formula, case, theory, remark, nuclear quadrupole coupling constant C_Q of ¹⁷O [MHz], EFG asymmetry parameter η
InGaZnO4 (amorphous), "O atom (bonded to 1 In, 1 Ga and 1 Zn at 1.79 to 2.16 Å), defect-free quenched configuration #5", r²SCAN, such values missed their lab check; a learned potential made the glass, 4.93, 0.47